Calculated properties

- Si(100)-(2×1)-H with singly H-terminated dimer atoms, reaction Si-H* + SbCl3 → Si-SbCl2* + HCl (ligand exchange on a hydrogen-ended surface), surface cell area 1.18 nm²: rev-vdW-DF2//r2SCAN+rVV10 (remark: not checked against measurements; a lower path may exist) forward reaction barrier from the adsorbed state 1.71 eV, energy of the transition state above the separated reactants 1.32 eV, activation energy of the reverse reaction starting from the adsorbed products 1.33 eV, overall energy barrier including desorption (largest rise from any state to a later one) 1.71 eV
- Ge(100)-(2×1), with one H on each dimer atom, etch step (*Ge)2(*GeH)GeH + N2O(g) → (*Ge)2GeH-O-*GeH + N2(g) (N2O inserting O into the Ge-Ge dimer bond), 1.28 nm² cell: r2SCAN+rVV10 (remark: this method missed its lab check on barriers; a lower path may exist) ΔE‡ relative to the adsorbed reactants 1.63 eV, ΔETS vs. isolated reactants 1.48 eV, reverse barrier height measured from the adsorbed product state 4.45 eV, overall energy barrier (largest increase from any state to a subsequent one, including desorption) 1.63 eV